Simulation summary

When the neutral point defect Al_Ga (site 2 of 3) in AlGa₂P₃ (P4̄m2) (calculated in a cell of 48 atoms) is calculated with DFT-r2SCAN, the mean outward shift of the defect site's first shell of neighbours is 0.001 Å and the largest shift of a host atom is 0.004 Å. When a neutral Ge-on-Sn antisite in SnGeBi2Te5 (R3m) (36-atom cell) is calculated with r2SCAN+rVV10, the mean outward shift of the defect site's first shell of neighbours is -0.104 Å and the largest shift of a host atom is 0.104 Å. When the neutral point defect Pt_Y in BiPt₂Y₂ (P4/mbm) (calculated in a cell of 30 atoms) is calculated with DFT-r2SCAN, the mean outward shift of the defect site's first shell of neighbours is -0.103 Å and the largest shift of a host atom is 0.355 Å. When the neutral point defect In_Ni in Au₂InNi (P4/mmm) (calculated in a cell of 32 atoms) is calculated with DFT-r2SCAN, the mean outward shift of the defect site's first shell of neighbours is 0.082 Å and the largest shift of a host atom is 0.180 Å. When a neutral Mg vacancy in Mg4IrCu3 (P4/mmm) (32-atom cell) is calculated with DFT-r2SCAN, the mean outward shift of the defect site's first shell of neighbours is -0.206 Å and the largest shift of a host atom is 1.433 Å. We ran DFT-PBEsol on the neutral point defect V_Te (site 3 of 7) in CdTe₇Zn₆ (R3m) (calculated in a cell of 42 atoms) and found that its mean outward shift of the defect site's first shell of neighbours is -0.395 Å and its largest shift of a host atom is 0.891 Å. When the neutral point defect V_Pd (site 4 of 4) in Ca₂MnPd₉ (P4/mmm) (calculated in a cell of 24 atoms) is calculated with DFT-r2SCAN, the mean outward shift of the defect site's first shell of neighbours is -0.037 Å and the largest shift of a host atom is 0.192 Å. We ran DFT-r2SCAN on the neutral point defect Va_V in MoP₂V (P3̄m1) (calculated in a cell of 36 atoms) and found that its mean outward shift of the defect site's first shell of neighbours is -0.041 Å and its largest shift of a host atom is 0.062 Å. When the neutral point defect P_Al (site 1 of 2) in Al₂BInP₄ (R3m) (calculated in a cell of 32 atoms) is calculated with DFT-r2SCAN, the mean outward shift of the defect site's first shell of neighbours is -0.004 Å and the largest shift of a host atom is 0.083 Å. When the neutral point defect V_Ge (site 2 of 2) in Co₂GeSi (R3) (calculated in a cell of 32 atoms) is calculated with DFT-r2SCAN, the mean outward shift of the defect site's first shell of neighbours is -0.033 Å and the largest shift of a host atom is 0.172 Å. We ran DFT-r2SCAN on the neutral point defect V_Ba (site 1 of 2) in Ba₃Hf₂O₉Zr (P3̄m1) (calculated in a cell of 45 atoms) and found that its mean outward shift of the defect site's first shell of neighbours is 0.114 Å and its largest shift of a host atom is 0.126 Å. When the neutral point defect V_Sn in CdS₂Sn (P4/mmm) (calculated in a cell of 32 atoms) is calculated with r2SCAN+D3(BJ), the mean outward shift of the defect site's first shell of neighbours is 0.030 Å and the largest shift of a host atom is 0.089 Å. When the neutral point defect Ga_P in GaIn₂PSb₂ (P3m1) (calculated in a cell of 24 atoms) is calculated with DFT-r2SCAN, the mean outward shift of the defect site's first shell of neighbours is -0.009 Å and the largest shift of a host atom is 0.078 Å. We ran DFT-r2SCAN on the neutral point defect V_C (next to 3 Mo and 3 Ti) in C₃Mo₂Ti₂ (R3̄m) (calculated in a cell of 28 atoms) and found that its mean outward shift of the defect site's first shell of neighbours is 0.033 Å and its largest shift of a host atom is 0.063 Å. We ran DFT-r2SCAN on the neutral point defect V_Ni in GaLa₂Ni₂ (Cmmm) (calculated in a cell of 30 atoms) and found that its mean outward shift of the defect site's first shell of neighbours is 0.049 Å and its largest shift of a host atom is 0.207 Å. We ran DFT-r2SCAN on the neutral point defect V_Pt (site 2 of 4) in Ge₂NiPtTi₂ (Pm) (calculated in a cell of 48 atoms) and found that its mean outward shift of the defect site's first shell of neighbours is -0.156 Å and its largest shift of a host atom is 0.254 Å. When the neutral point defect V_Si (next to 2 Ge and 2 Si) in GeSi₃ (Pmm2) (calculated in a cell of 32 atoms) is calculated with DFT-r2SCAN, the mean outward shift of the defect site's first shell of neighbours is -0.194 Å and the largest shift of a host atom is 0.275 Å. When the neutral point defect V_La (site 3 of 4) in La₄LuO₉Y (Cm) (calculated in a cell of 30 atoms) is calculated with DFT-HSE06, the mean outward shift of the defect site's first shell of neighbours is 0.258 Å and the largest shift of a host atom is 0.632 Å. When the neutral point defect V_Te (site 2 of 2) in NbS₄Te₂W₂ (P1) (calculated in a cell of 36 atoms) is calculated with r2SCAN+rVV10, the mean outward shift of the defect site's first shell of neighbours is -0.117 Å and the largest shift of a host atom is 0.251 Å. We ran DFT-r2SCAN on the neutral point defect V_Mo (site 5 of 7) in Mo₁₃W₂ (P1̄) (calculated in a cell of 30 atoms) and found that its mean outward shift of the defect site's first shell of neighbours is -0.011 Å and its largest shift of a host atom is 0.038 Å. We ran DFT-r2SCAN on a neutral Al vacancy (site 1 of 2) in In5GaAl2As8 (Pm) (32-atom cell) and found that its mean outward shift of the defect site's first shell of neighbours is -0.042 Å and its largest shift of a host atom is 0.114 Å. When the neutral point defect V_Ge in Ba₉Ge₄O (C2/m) (calculated in a cell of 28 atoms) is calculated with DFT-r2SCAN, the mean outward shift of the defect site's first shell of neighbours is 0.118 Å and the largest shift of a host atom is 0.466 Å. We ran DFT-r2SCAN on the neutral point defect Bi_As in AsBiPd₅ (P4/mmm) (calculated in a cell of 28 atoms) and found that its mean outward shift of the defect site's first shell of neighbours is 0.145 Å and its largest shift of a host atom is 0.148 Å. We ran DFT-PBEsol on a neutral Sn vacancy (site 2 of 2) in HfSnO4 (Pmmm) (24-atom cell) and found that its mean outward shift of the defect site's first shell of neighbours is 0.123 Å and its largest shift of a host atom is 0.146 Å.